DFT results

Formula, Symmetry, Case, Functional, Result, lab value
barium disulfide, Immm, -, r²SCAN, lowest optical phonon at the zone centre (negative if imaginary) 97.09 cm⁻¹, -
Cd2HgZnTe4, P3m1, [0001]–[11-20] shear strain: +6.75%, Stillinger-Weber (force field), lowest optical phonon at the zone centre (negative if imaginary) 31.39 cm⁻¹, -
BaAl3Si, I4mm, -, GGA-PBEsol, lowest optical phonon at the zone centre (negative if imaginary) 118.6 cm⁻¹; resistivity from phonons at 300 K (in the basal plane) 20.69 μΩ cm; resistivity from phonons at 300 K (along c) 48.67 μΩ cm; electron-phonon coupling constant λ 0.424; electrons' mean free path at 300 K 7.785 nm, -
rock-salt CaO, Fm-3m, +3.6% shear strain between [110] and [001], GGA-PBEsol, lowest optical phonon at the zone centre (negative if imaginary) 270.2 cm⁻¹; mean electronic relative permittivity 3.860; long-wavelength refractive index (mean over directions) 1.965, "unstrained CaO (cubic, Fm-3m): refractive index 1.837 (293 K); unstrained CaO (rocksalt, Fm-3m): electronic permittivity 3.33"